Calculated properties

W3Mo2C5 (P-6m2) by optB86b-vdW → ΔHf -0.23 eV/atom
SrLu2S2H4 (I4/mmm), +1% uniaxial strain along [100], other dimensions held by HSE06 → average nearest-neighbour interatomic distance 2.451 Å, shortest Sr–neighbor distance in the first coordination shell 2.407 Å, d_max from Sr to its first coordination shell 2.420 Å
F6NiZr (Fm-3m) by r²SCAN → lowest zone-center optical phonon frequency (negative if imaginary) -32.18 cm^-1
TiZr (P-3m1), 2/2 SL by HSE12 → density of electronic states g(E) within roughly 0.4 eV on either side of the Fermi level 0.572 states/eV per atom